DFT results

[PET-OMAD-S (machine-learned potential)] orthorhombic MgCd3S2Se2 (Fmm2, #42): mean atomic volume = 26 A^3/atom
[DFT-PBEsol] cubic TiIrCuIn (F-43m, #216), ε_biax = -0.8% in the (111) plane: mean atomic volume = 15 A^3/atom
[DFT-PBEsol] Cd4SSe2Te (P-4m2): mean atomic volume = 29 A^3/atom
[DFT-PBEsol] orthorhombic Cd4Zn4Se7Te (Pmm2, #25): mean atomic volume = 26 A^3/atom